1. a C vacancy near the interface of SiO2 on 4H-SiC(11-20), 6.8 Å into the 4H-SiC from interface 2, at a site bonded to 4 Si: HISS (remark: one site in one model; the same calculation in HSE06 missed its lab check) trap energy ET − EV for the +2/+1 transition, with EV of 4H-SiC 1.92 eV, trap energy ET − EV for the +1/0 transition, with EV of 4H-SiC 1.99 eV, trap energy ET − EV for the 0/-2 transition, with EV of 4H-SiC 3.15 eV